{"compound": "Mg and Ta co-doped wurtzite AlN (25% and 12.5% of cation sites, respectively)", "system": "(0001) layer under equibiaxial strain of -1%, one Al30Mg12Ta6N48 special quasi-random cell, domain-wall-free polarity inversion through the h-BN-like layered structure", "method": "r2SCAN+rVV10", "remark": "not checked against measurements", "ΔEsw (switching barrier) [meV per formula unit]": 296.5, "E_reversed − E_initial (dopants fixed in place) [meV per formula unit]": -0.6, "½ΔP on switching, c-axis component [μC/cm2]": 127.8}
{"compound": "[VF(H2O)5]2+ cation in aqueous media", "system": "oct., spin mult. 3", "method": "B3LYP-D4/C-PCM with no outer waters", "internuclear distance between the most positively charged H and the O bonded to it [Å]": 0.973, "zero-point vibrational energy [kJ/mol]": 329.8, "co-ordination number of the vanadium centre": 6}
{"compound": "H2O on the bare CoSi2(111) surface, terminated by a complete Si-Co-Si trilayer", "system": "0.91 intact molecules per nm²", "method": "r2SCAN+rVV10", "remark": "not checked against measurements", "E_ads (negative for stable adsorption) [eV]": -0.53}
{"compound": "CH3C(O)NCH2 adsorbate on Ru(10-15)", "method": "detailed balance with unit sticking on rev-vdW-DF2", "remark": "this method missed its lab check on binding energies", "log10 of the desorption rate constant in s⁻¹ at 200 °C": -15.3, "log10 of the desorption rate constant in s⁻¹ at 300 °C": -9.5, "log10 of the desorption rate constant in s⁻¹ at 400 °C": -5.4}
{"compound": "[1-10] STGB Σ99(771) of fcc-Ag", "method": "RPBE", "remark": "not checked against measurements; a lower structure may exist; may depend on the cell's size", "work of separation [J/m^2]": 1.07}
{"compound": "Si4O5N2/Si(001)", "system": "O atom (bonded to 2 Si at 1.64 Å with an angle of 176°; 1.0 Å from the defect's centre; 1.0 Å into the Si from the interface) at a Si vacancy (charge -2; 0.6 Å into the Si from the interface) in a stack", "method": "HSE", "remark": "one small model of the interface; atoms move off their sites", "net charge on O from ground-state IAO population analysis [e]": -0.90}
{"compound": "SiO2(101) (α-cristobalite, 4.9 single silanols per nm² as prepared) after adsorption of HCl to a coverage of 3.7 per nm²", "system": "simulation cell with a 1.63 nm² cross-section parallel to the surface", "method": "r2SCAN+rVV10", "average Bader charge, before surface modification, on surface Si atoms that receive 1 added Cl [e]": 3.35, "average Bader charge on surface Si atoms with 1 added Cl, after surface modification [e]": 3.29, "initial mean bond distance to back-bonded O neighbours, intact bonds, for surface Si that takes up 1 added Cl [Å]": 1.617, "mean interatomic distance along intact Si–O back bonds in the modified surface, for surface Si binding 1 added Cl [Å]": 1.611}
{"compound": "amorphous InGaZnO4 with a low mass density of 5.24 g cm⁻³", "system": "O atom (bonded to 2 Ga and 1 Zn; 3.77 Å from the defect) at interstitial H (charge -1; as a hydroxyl; nearest metals Ga at 2.4 Å, Zn at 2.5 Å, Ga at 2.6 Å, Zn at 2.6 Å and Zn at 3.0 Å)", "method": "HSE06 on r2SCAN geometries", "remark": "such values missed their lab check; a learned potential made the glass; metals trap two of the electrons, and in HSE06 such forms are almost never as stable as charge +1; includes a lasting rearrangement of the glass", "oxygen-17 quadrupolar coupling C_Q [MHz]": 5.50}
{"compound": "inward migration of atomic phosphorus at the (110) surface of rhodium", "system": "1.6 P atoms/nm², from its most stable site on the surface to that 2.15 to 4.3 Å deep", "method": "rev-vdW-DF2", "remark": "not checked against measurements; the saddle leads to a state with a displaced host atom", "rate prefactor ν at 300 °C [s⁻¹]": 1.5e+12}
{"compound": "elementary step CH3O* → HCHO* + H* on the Ru/Si-terminated (110) surface of RuSi in the CsCl structure type", "method": "harmonic transition-state theory on RPBE//rev-vdW-DF2", "log₁₀ of the forward rate constant kf (s⁻¹) at 200 °C": -0.1, "log₁₀ of the forward rate constant kf (s⁻¹) at 300 °C": 2.0, "log₁₀ of the forward rate constant kf (s⁻¹) at 400 °C": 3.5, "log10 kb (s⁻¹ per site, unit coverages) at 300 °C": 8.5}
{"compound": "monoclinic hafnia", "system": "carbon interstitial, total magnetization (μB): 0 for q = 0, 1 for q = -1, metastable minimum for q = -1", "method": "HISS + one-dimensional multiphonon theory with HSE06 coupling", "remark": "a lower electronic state was found; one charge is never the lowest (negative U); such values missed their lab check badly, and real capture can be far faster", "direct multiphonon-emission cross section for conduction-band electron capture at 300 K, q = 0 [cm²]": 3.7e-16}
{"compound": "WCl* → W* + Cl* on W(110)", "method": "rev-vdW-DF2", "transition-state W–Cl bond length for the bond being broken [Å]": 2.92, "magnitude of the imaginary vibrational wavenumber at the saddle point, slab kept rigid [cm-1]": 116, "net Bader charge on the adsorbate in the activated complex [e]": -0.62, "zero-point energy correction to the forward activation energy [eV]": -0.01}
{"compound": "nickel monoaluminide", "space_group": "Pm-3m", "system": "isolated 0.74 nm thick (111) slab, conduction along [10-1] at 300 K, 9 layers of atoms, each face ending in aluminum", "method": "RPBE on rescaled r2SCAN geometries", "remark": "not checked against measurements", "ballistic conductance per width G/W at -0.2 eV relative to the Fermi level [G₀/nm]": 9.20, "ballistic conductance per width G/W at -0.1 eV relative to the Fermi level [G₀/nm]": 9.14, "ballistic conductance per width G/W at +0.1 eV relative to the Fermi level [G₀/nm]": 9.60, "ballistic conductance per width G/W at +0.2 eV relative to the Fermi level [G₀/nm]": 8.83}
{"compound": "O interstitial in amorphous In-Ga-O (In:Ga = 3:1)", "system": "charge 0, as a peroxide ion, with O bonded to In at 2.11 Å, In at 2.13 Å, and O bonded to In at 2.12 Å, Ga at 2.14 Å", "method": "r²SCAN", "remark": "a learned potential made the glass", "bond length d(O-O) [Å]": 1.461, "harmonic wavenumber of the highest localised defect vibration (host immobilised) [cm-1]": 934, "Bader charge averaged over those O atoms [e]": -0.70}
{"compound": "reaction of the silicon oxynitride model cluster Si(OSiH3)2(NH2)-NHSiH3 with aqueous OH⁻ to break the Si–N bond", "system": "1 M etchant, 3 more waters treated explicitly, associative channel", "method": "r2SCAN-D4/SMD//B3LYP-D4", "remark": "this method missed its lab check; probably overstates the barrier, as another protonated group would leave first; ωB97M-V's Si-N barriers are far below those from measured etch rates", "activation free energy at 25 °C (largest rise from the reactants or any earlier minimum, on or off the pathway) [kJ/mol]": 49.2, "base-10 logarithm of the per-bond Eyring rate in s⁻¹ at 25 °C and an etchant concentration of 1 mol L⁻¹": 4.2}
{"compound": "O2 on hydroxylated wurtzite-phase ZnO(0001) carrying 5.6 μ-OH groups per nm²", "system": "0.92 intact molecules per nm²", "method": "r2SCAN+rVV10", "remark": "the slab has an unscreened polarization field", "d_min(O_ads···Zn_surf), nonbonded [Å]": 2.75, "maximum adsorption-induced O–O bond length change [Å]": 0.006}
{"compound": "In-Ga-Zn oxide (amorphous, 5:1:3 metal atomic ratio)", "system": "O atom (bonded to 3 In and 1 Zn; 3.27 Å from the defect) at interstitial H (charge -1; as H on metal; nearest metals Zn at 1.7 Å, In at 2.0 Å, In at 3.0 Å, Zn at 3.1 Å and In at 3.5 Å)", "method": "r²SCAN", "remark": "such values missed their lab check; a learned potential made the glass; usually not the lowest form at this charge", "oxygen-17 quadrupolar coupling C_Q [MHz]": 3.42, "asymmetry parameter of the nuclear quadrupole interaction": 0.32}
{"compound": "isolated system of one neutral oxygen atom and one neutral lead atom", "system": "ΔE = E_pair − ΣE_atom, lowest electronic state identified", "method": "scalar-relativistic CCSD(T)", "remark": "not checked against measurements; lacks spin-orbit coupling, which matters here", "E_int at R = 0.9 Å [eV]": 127.2, "E_int at R = 1 Å [eV]": 79.76, "E_int at R = 1.1 Å [eV]": 48.69, "E_int at R = 1.2 Å [eV]": 27.85, "E_int at R = 1.3 Å [eV]": 14.43, "E_int at R = 1.4 Å [eV]": 5.967}
{"compound": "VHfSi", "space_group": "P4/nmm", "system": "relaxed using the r2SCAN functional", "method": "HSE06 + Boltzmann transport with a constant relaxation time", "remark": "the same calculation in r2SCAN missed its lab check on Hall coefficients for a constant mean free path; so anisotropic that a polycrystal's value can lie far from the mean", "ordinary RH at 295 K (H ∥ a, low-field limit, negative if electron-like) [×10⁻¹⁰ m³/C]": 2.70, "low-field ordinary RH (295 K, H ∥ c) [×10⁻¹⁰ m³/C]": 0.572, "orientationally averaged weak-field ordinary Hall coefficient at 295 K [×10⁻¹⁰ m³/C]": 1.99}
{"compound": "In-Ga-Zn oxide (amorphous, 2:1:1 metal atomic ratio)", "system": "O atom (bonded to 2 In and 1 Zn; 3.90 Å from the defect) at an O vacancy (charge 0; the missing O was bonded to 2 In, 1 Ga and 1 Zn; nearest metals Ga at 1.7 Å, In at 2.0 Å, In at 2.2 Å, Zn at 2.2 Å and Zn at 3.1 Å)", "method": "LAK on r2SCAN geometries", "remark": "such values missed their lab check; a learned potential made the glass; it may ionize in a larger cell", "oxygen-17 quadrupolar coupling C_Q [MHz]": 5.04}
{"compound": "unimolecular decomposition of the free MoCl5 cation to Cl + MoCl4⁺", "method": "ωB97M-V//ωB97X-D3(BJ)", "remark": "not checked against measurements", "reaction energy for dissociation at 0 K [eV]": 1.19}
{"compound": "atomic Cl adsorbed on fluorinated rutile GeO2(110), with 5.6 terminal F and 5.6 bridging F per nm²", "system": "θ = 0.93 nm⁻²", "method": "rev-vdW-DF2//r2SCAN+rVV10", "remark": "not checked against measurements; depends on the slab's thickness", "E_ads (negative for stable adsorption) [eV]": -0.18, "adsorption energy relative to ½ Cl2 [eV]": 1.23}
{"compound": "(Al_Hf, V_O) defect pair at the 180° domain wall parallel to (010) in the polar orthorhombic Pca2₁ phase of Hf0.5Zr0.5O2", "system": "X2^- mode changes sign across the DW, polar layers unshifted (locally Pbca), [001] layered cation ordering, q = +1, pair at (0, 0, 0) and (-0.25, -0.25, -0.25) in the nonpolar reference cell, O_3c site, 1 pair/53 Å² of DW, DW motion by O shifts across the cation plane", "method": "r2SCAN on r2SCAN+rVV10 geometries", "remark": "not checked against measurements", "ΔE‡ for motion of the undefected domain wall, same area of wall [eV]": 0.774}
{"compound": "reaction Ti(CH3CH(CH3)O)(CH3C(CH3)O)* → Ti(CH3CH(CH3)O)* + CH3C(CH3)O* on Si/Ti-terminated C54-TiSi2(131) (axes a < b < c)", "method": "RPBE//rev-vdW-DF2", "remark": "this method puts whole depositions too far uphill", "ΔE of reaction with adsorbates at infinite separation [eV]": 1.08}
{"compound": "cyclo-[CCHCHCHCH] on Si-terminated Mo3Si(110)", "method": "RPBE//rev-vdW-DF2", "remark": "the same calculation in rev-vdW-DF2 missed its lab check", "formation energy relative to CH4(g) and H2(g) [eV]": 6.80}
{"compound": "NaCl-type GaN with Lu substituting 4.17% of the cations", "system": "no applied stress, one SQS realization with cell contents Ga46Lu2N48", "method": "r²SCAN", "remark": "the same calculation in r2SCAN+rVV10 missed its lab check", "total energy difference with respect to the wurtzite phase [meV per formula unit]": 874.7}
{"compound": "HF-mediated Si–N bond cleavage in the Si(OH)3-NHSiH3 cluster model of SiN_x in water", "system": "1 M etchant, 3 more waters treated explicitly, associative channel", "method": "DLPNO-CCSD(T)/CBS//B3LYP-D4 plus ωB97M-V/SMD solvation", "remark": "this method missed its lab check; ωB97M-V's Si-N barriers are far below those from measured etch rates", "activation free energy at 25 °C (largest rise from the reactants or any earlier minimum) [kJ/mol]": 53.7, "base-10 logarithm of the per-bond Eyring rate in s⁻¹ at 25 °C and an etchant concentration of 1 mol L⁻¹": 3.4}
{"compound": "gas-phase reaction BiEtCl2 → BiCl2 + Et", "method": "a collision-limit estimate on CCSD(T)//PBE0-D3(BJ)", "remark": "not checked against measurements", "upper bound on log10(k∞/s⁻¹) at 200 °C": -3.0, "upper bound on log10(k∞/s⁻¹) at 300 °C": 0.9, "upper bound on log10(k∞/s⁻¹) at 400 °C": 3.7}
{"compound": "H-passivated Ge(100)-2×1 surface made up of H–Ge–Ge–H dimers", "system": "band of the skeletal bend at Ge bonded to three Ge and N (mixed with the torsion of CH3 bonded to N; motion of the slab's own bonds; one mode per cell) at the reacting site after the step Ge-H* + SiMe3(NMe2) → Ge-NMe2* + SiHMe3, cell covering 1.3 square nanometres", "method": "rev-vdW-DF2", "remark": "the product may have lower forms", "ν̃_harm [cm-1]": 294}
{"compound": "Sn occupying one In site near the interface between (001)-oriented bixbyite In2O3 and an amorphous Al2O3 overlayer", "system": "in the bixbyite In2O3 region, d = 3.7 Å from interface 1", "method": "HSE", "remark": "one site in one model; shallow levels aren't counted", "stable charge state across the band gap of bixbyite In2O3 [e]": 1}
{"compound": "copper", "space_group": "Fm-3m", "system": "vacancy-mediated migration of sodium, substituting for Cu, as a complex with a vacant Cu site", "method": "r²SCAN", "Bader charge on Na at the saddle point [e]": 0.75, "magnetic moment of Na at the transition state [Bohr magnetons]": 0.0, "transition-state relaxation volume [Å3]": 5.6, "minimum Na-Cu distance at the transition state [Å]": 2.54}
{"compound": "gas-phase reaction In(dmap) → In + dmap", "system": "dmap: 1-dimethylamino-2-propoxo", "method": "PBE0-D3(BJ)", "remark": "not checked against measurements; spin-orbit coupling is treated only roughly", "DH_298 (bond dissociation enthalpy) [kJ/mol]": 348.1, "entropy of reaction, ΔS_rxn (T = 298 K, P = 1 bar) [J/(mol K)]": 136}